Calculated properties

Within PBEsol+D3, BBr$_3$ (boron bromide) [P6$_3$/m, No. 176] (at 4 gigapascals) (remark: without LO-TO splitting) is found to have an ω$_{max}$(Γ) of 804 cm⁻¹.
BaRh$_2$GaAs [I4mm, No. 107] was studied in SevenNet-0 (machine-learned potential) (remark: without LO-TO splitting), where its ω$_{max}$(Γ) equals 224 cm⁻¹.